Calculated properties

compound & symmetry & case & functional & remark & result \\
\hline
Al$_{2}$SeS & R3m, no. 160 & - & DFT-LDA & - & hole effective mass m$_{h}$* harmonically averaged over directions 0.446 m₀; G$_{VRH}$ 21.97 GPa; modulus of elasticity (Hill average) 54.77 GPa; C$_{11}$ 108.3 GPa; C$_{12}$ 28.61 GPa \\
In$_{4}$Se$_{3}$S & P3m1, no. 156 & - & rev-vdW-DF2 & doubtful: the gap is so narrow that the bands may be inverted & hole effective mass m$_{h}$* harmonically averaged over directions 0.095 m₀ \\
wurtzite boron phosphide & P6$_{3}$mc, no. 186 & - & GFN1-xTB (tight binding) & - & hole effective mass m$_{h}$* harmonically averaged over directions 0.293 m₀ \\
Sn$_{2}$PbBaO$_{6}$ & P4/mmm, no. 123 & constrained to the BaPbTi$_{2}$O$_{6}$ lattice & DFT (PBEsol) & doubtful & hole effective mass m$_{h}$* harmonically averaged over directions 1.270 m₀ \\